Computed values

Formula	Symmetry	Method	Result
MgHfZr2C	P4/mmm	r²SCAN	electrons per atom (filled shells, Hf 5d) 3.1; band centre from the Fermi level (filled shells, Hf 5d) -1.93 eV; electrons per atom (filled shells, Zr 4d) 3.1; band centre from the Fermi level (filled shells, Zr 4d) -1.83 eV; electrons per atom (filled shells, C 2p) 3.4; band centre from the Fermi level (filled shells, C 2p) -3.36 eV
triclinic InRbP2Se6	P-1	r²SCAN+rVV10	electrons per atom (filled shells, Rb 4p) 6.0; band centre from the valence band top (filled shells, Rb 4p) -10.47 eV; electrons per atom (filled shells, In 5s) 1.0; band centre from the valence band top (filled shells, In 5s) -5.92 eV; electrons per atom (filled shells, In 5p) 1.6; electrons per atom (filled shells, P 3p) 3.0
Ca2CoNi3Ge4	P-4m2	r²SCAN	electrons per atom (filled shells, Co 3d) 7.9; band centre from the Fermi level (filled shells, Co 3d) -2.03 eV; electrons per atom (filled shells, Ni 3d) 8.9; band centre from the Fermi level (filled shells, Ni 3d) -2.07 eV; electrons per atom (filled shells, Ge 4s) 1.5; band centre from the Fermi level (filled shells, Ge 4s) -8.97 eV
tetragonal SnZnSb2	P-4m2	r²SCAN+rVV10	electrons per atom (filled shells, Zn 3d) 10; band centre from the Fermi level (filled shells, Zn 3d) -7.35 eV; electrons per atom (filled shells, Sn 5s) 1.4; band centre from the Fermi level (filled shells, Sn 5s) -8.11 eV; electrons per atom (filled shells, Sn 5p) 2.4; electrons per atom (filled shells, Sb 5s) 1.7